Simulation summary

compound  case  functional  remark  result
(3-aminopropyl)triethoxysilane adsorbed on amorphous HfO2 with 6.7 OH per nm²  molecularly adsorbed at 0.42 per nm²  ωB97M-V//r²SCAN+rVV10  not checked against measurements; one small patch, and a learned potential made the glass  adsorption energy E_ads (negative = exothermic) -2.22 eV
atomic H adsorbed on 4H-SiC(0001), with one OH on each top Si atom  surface concentration 1.02E14 cm-2  rev-vdW-DF2//r²SCAN+rVV10  not checked against measurements; an idealized termination  adsorption energy E_ads (negative = exothermic) -0.06 eV; E_ad referenced to 0.5 H₂ 2.37 eV
CCl₄ adsorbed on the hydroxylated (0001) surface of α-Al₂O₃, with 15.3 bridging OH groups per nm²  molecularly adsorbed at 0.73 per nm²  r²SCAN+rVV10  not checked against measurements  adsorption energy E_ads (negative = exothermic) -0.43 eV
EtI adsorbed on bare Mo(110)  molecularly adsorbed at 0.89 per nm²  r²SCAN+rVV10  this method missed its lab check; at best metastable, as a reacted form is lower in r2SCAN+rVV10  adsorption energy E_ads (negative = exothermic) -1.56 eV